Computed values

RPBE run on Ni solute at the bcc Mo Σ5 (001) twist grain boundary, one solute atom per 0.99 nm² (remark: the same calculation in r2SCAN missed its lab check) finished: E_seg at the most favorable segregation site, relative to a substitutional site in bulk Mo (negative if bound) = -1.10 eV